Simulation summary

Ge (germanium), fluorine in an interstitial position complexed with a substitutional aluminum atom (F_i–Al_Ge), experimental lattice constants, q = -2, C_3v point group | PBEsol | bond length r(Al–F) at the defect centre (64-site cell, one-point Brillouin-zone sampling): 1.806 Å